Calculated properties

According to AM05, Ge$_2$Si [I4/mcm] has a D(E) averaged from about 0.2 eV below to about 0.2 eV above E$_F$ of 0.417 states/eV per atom.